{"compound": "ordered BaSe0.25Te0.75", "space_group": "Cmmm", "method": "SCAN", "theoretical VBM–CBM gap [eV]": 1.94}
{"compound": "Pt5Zn", "space_group": "C2/m", "method": "r²SCAN", "lowest zone-center optical phonon frequency (negative if imaginary) [1/cm]": 65.13}
{"compound": "Al2B3N5", "space_group": "Imm2", "method": "PET-OMAD-S+D3(BJ) (machine-learned potential)", "average lattice thermal conductivity at 300 K [W/(m·K)]": 109.8, "orientation-averaged phonon thermal conductivity at 300 K for isotopically pure material [W/(m·K)]": 113.8}
{"compound": "lithium scandium selenide (LiScSe2)", "space_group": "P-3m1", "method": "r²SCAN", "hole effective mass (harmonic mean over directions) [mₑ]": 0.394}